First-principles data

Ti2KCsO12I2 [No. 5]; LDA (remark: doubtful: it includes the strain energy of another functional's geometry); energy of mixing from CsTiO6I and KTiO6I in the P312 structure 10.34 meV/atom